Formula  Space group  Functional  Remark  Formation energy referenced to the Pm-3m phases of Hf3ZrO and Ti3ZrO [meV per atom]
Hf5TiZr2O2  I4/mmm  TM  doubtful: it includes the strain energy of another functional's geometry  8.527